We ran DFT-HSE06 on a neutral Sc vacancy (site 1 of 2) in Sc3Hf2ZrN6 in C2/m (36-atom cell, from the pure elements) (remark: doubtful: it includes the strain energy of another functional's geometry) and found that its formation energy is 3.84 eV. We ran DFT-r2SCAN on a neutral N interstitial in Ta4Rh3 in P6/mmm (28-atom cell) and found that its largest displacement of a host atom is 0.173 Å. When Cd1 Li2 Se4 Si1 in I-42m is calculated with DFT-PBEsol, the average volume per atom is 23.4 Å^3/atom. We ran vdW-DF2 on the Al2 Co1 Ni2 Ti1(010) surface in Cmmm (thickness t = 18.6 Å) and found that its density of states N(E) averaged over approximately EF ± 0.2 eV is 0.493 states/eV per atom. When Ge2 P6 Si1 Zn3 in C2 is calculated with DFT-HSE06, the bulk modulus B0 is 87 GPa. When the Bi2 Ge2 Se5(010) surface in Cm (thickness t = 5.7 Å) is calculated with DFT-HSE06, the electron affinity χ is 3.34 eV. We ran rev-vdW-DF2 on an atomically thin sheet of Hf1 S4 Sb1 in C2/m (number of layers: 1) (remark: doubtful) and found that its electron work function is 6.18 eV. When SnS2 in Fd-3m is calculated with DD-r2SCANH, the calculated width of the largest electronic gap close to EF is 2.406 eV and the calculated HOMO-LUMO gap is 2.406 eV. Experiment gives SnS2 (hexagonal, P-3m1) a band gap of 2.3 eV. We ran DFT-r2SCAN on the C1 Ca1 P1 Ru2(100) surface in Cmcm (thickness t = 7.5 Å) and found that its average distance from each atom to its closest neighbor is 2.098 Å, its distance between the top and bottom atomic planes of the slab is 5.895 Å and its separation of the closest pair of atoms is 1.814 Å. When a neutral Pt monovacancy (V_Pt) in Pt1 Si3 Y2 in Fmmm (relative to the pure elements, supercell of 24 atoms) is calculated with OFR2 (remark: doubtful: it includes the strain energy of another functional's geometry), the formation energy is 3.09 eV. We ran r2SCAN+D3(BJ) on the (11-20) surface of BaCdOS in P63mc (6.3 Å film) and found that its calculated VBM–CBM gap is 2.45 eV. When a (110) slab of Fe1 Ga1 V1 (thickness ~10 Å, In replacing the outermost Ga atoms) is calculated with vdW-DF2, the net spin moment is 0.03 Bohr magnetons per atom.